Computed values

Compound  Theory  Remark  Migration barrier of the pair of substitutional Cu and a vacancy on Rh sites (along [1-10]) [eV]  Migration barrier of the pair of substitutional Cu and a vacancy on Rh sites (along [11-4]) [eV]  Migration barrier of the Cu interstitial or interstitialcy (along [1-10]) [eV]  Migration barrier of the Cu interstitial or interstitialcy (along [11-4]) [eV]
intergranular diffusion of Cu along the Σ9 (221)[1-10] symmetric tilt boundary in fcc Rh  RPBE  the same calculation in r2SCAN missed its lab check  0.81  0.83  0.80  1.72